Simulation summary

At the DFT-r2SCAN level, the (0001) facet of Ti2InN MAX phase (terminated by Ti over N) shows a workfunction of 4.79 eV. According to DFT-HSE06, a randomly mixed alloy of La3Nb0.5Sb0.5O7 (Cmcm) (remark: The cell didn't keep the structure that is given, since the atoms of one kind of site moved 0.12 Å together, so its values are those of a distorted form) has a calculated VBM–CBM gap of 4.59 eV. According to DFT-r2SCAN, the (111) facet of MgCuSn (F-43m) (terminated by Sn over Cu) has a workfunction of 4.43 eV. At the DFT-HSE06 level, Sn on Hf's site next to interstitial H in monoclinic HfO2 (P21/c) shows a metastable (+/0) donor level above the valence band of 4.44 eV, a metastable donor ionization energy (+/0) of 1.25 eV, a metastable acceptor ionization energy (0/-) of 3.63 eV, a metastable (0/-) acceptor level below the conduction band of 2.06 eV, a metastable (-/2-) double acceptor level above the valence band of 4.98 eV and a metastable (-/2-) double acceptor level below the conduction band of 0.71 eV. At the DFT-HSE06 level, a randomly mixed alloy of BN0.969P0.031 (F-43m) shows a bandgap calculated with spin–orbit coupling (SOC) of 5.24 eV and a calculated Eg bowing factor of 14.83 eV. At the r2SCAN with HSE06 band edges level, P vacancy in InAlP2 (I-42d) (in the growth that favours it most) (remark: further charges may be stable) shows an E_f(q = +3, EF = E_VBM) of 0.94 eV, an E_f(q = +2, EF = E_VBM) of 1.28 eV, an E_f(q = +1, EF = E_VBM) of 1.34 eV, an E_f(q = 0, EF = E_VBM) of 2.93 eV, an E_f(q = -1, EF = E_VBM) of 4.42 eV and an E_f(q = -2, EF = E_VBM) of 6.92 eV. According to DFT-HSE06, Bi on Si's site next to interstitial C in diamond cubic Si (Fd-3m) (remark: the host may rearrange around Bi_Si–C_i(-1); shallow levels aren't counted) has a lowest stable q of -1 e. At the r2SCAN+rVV10 with HSE06 band edges level, a nitrogen vacancy defect in C8H14ClGaN6S2 (P-1) (Wyckoff site 2i, x = 0.2, y = 0.93, z = 0.91) shows an E_ZPL (electron capture, initial charge +1) of 1.64 eV, a reorganisation energy λ for electron capture by a centre of charge +1 of 0.33 eV, an avg. phonon energy (e⁻ capture at q = +1) of 135 meV, a classical electron capture barrier for charge state +1 of 1.28 eV, a photoluminescence peak energy for radiative recombination of a conduction-band electron with the defect in charge state +1 of 1.30 eV and a FWHM at room temperature of the luminescence from electron capture by a centre of charge +1 of 0.50 eV.